non-crystalline In-Ga oxide of metal composition In:Ga = 2:1, 24 Ga atoms, pristine structure from quench run 5 | r²SCAN (remark: not checked against measurements; a learned potential made the glass) | site-to-site standard deviation of the initial-state gallium 1s core-level shift: 0.23 eV | lowest Ga 1s binding energy relative to the mean over Ga atoms (initial state): -0.51 eV | highest Ga 1s binding energy shift from the atoms' average in the initial-state approximation: 0.45 eV